{"formula": "SnGe7Te8", "sg": "Pm", "case": "neutral Te vacancy (site 3 of 6), 32-atom cell", "xc": "r2SCAN meta-GGA", "average displacement of first-nearest-neighbor atoms away from the defect site [Å]": -0.739, "largest host-atom relaxation distance [Å]": 3.460}
{"formula": "MnPt8", "sg": "I4/mmm", "case": "neutral manganese antisite on the platinum site (next to 1 Mn and 11 Pt), supercell of 27 atoms", "xc": "r2SCAN meta-GGA", "average displacement of first-nearest-neighbor atoms away from the defect site [Å]": -0.026, "largest host-atom relaxation distance [Å]": 0.058}
{"formula": "InAlAsSb", "sg": "R3m", "case": "neutral Al vacancy, 28-atom cell", "xc": "r2SCAN meta-GGA", "average displacement of first-nearest-neighbor atoms away from the defect site [Å]": -0.272, "largest host-atom relaxation distance [Å]": 0.295}
{"formula": "AgGeSi2Sr2", "sg": "Fmmm", "case": "neutral germanium antisite on the silicon site, supercell of 24 atoms", "xc": "r2SCAN meta-GGA", "average displacement of first-nearest-neighbor atoms away from the defect site [Å]": 0.052, "largest host-atom relaxation distance [Å]": 0.072}